Crystal, System, Theory, Remark, Result
Si-O bond breaking by HF2⁻(aq) in SiO2 modeled as a Si(OH)2F-OSi(OH)3 cluster, "explicit solvation by 4 further H2O, 1 mol dm⁻³ etchant, by an associative mechanism", PBE0-D3(BJ)/SMD//B3LYP-D4, this method missed its lab check; the change with temperature is unreliable; the vibrations don't confirm a saddle, log10(k_Eyring/s⁻¹) per bond at 80 °C with 1 mol/L etchant 5.8
"MoO2(OH)–OMoO2OH + H3O⁺(aq) (Mo–O acid hydrolysis, MoO3 cluster model)", "with 4 extra water molecules treated explicitly, 1 mol L⁻¹ etchant, via hydrolysis", PBE0-D3(BJ)/SMD//B3LYP-D4, "this method missed its lab check; the change with temperature is unreliable; the metal has fewer neighbors than in many solids, so may react far more easily than its film; the metal may hold too few waters; ωB97M-V's barriers on metals are below measured ones; forms with a further bridge, which can be much lower, were left out", log10(k_Eyring/s⁻¹) per bond at 80 °C with 1 mol/L etchant 1.4; log10(k_Eyring/s⁻¹) per bond at 160 °C with 1 mol/L etchant 1.5
"the aqueous cleavage of the Si-O bond of Si(OH)-O at a corner of the cube Si8O12, whose other corners bear H (a cluster model of SiO2) by HF2⁻", "3 further explicit waters, etchant at 1 mol/L, associative path", r2SCAN-D4/SMD//B3LYP-D4, this method missed its lab check; the change with temperature is unreliable, log10(k_Eyring/s⁻¹) per bond at 80 °C with 1 mol/L etchant 4.1
aqueous cleavage of the Si-B bond of SiH2(OH)-BH3⁻ (a cluster model of boron-doped silicon) by OH⁻ with N(CH3)4⁺, "3 additional explicit water molecules, 1 M preassociated etchant, direct pathway without adduct formation", r2SCAN-D4/SMD//B3LYP-D4, this method missed its lab check; the change with temperature is unreliable, base-10 logarithm of the per-bond Eyring rate in s⁻¹ at 80 °C and a pre-associated etchant concentration of 1 mol L⁻¹ -6.6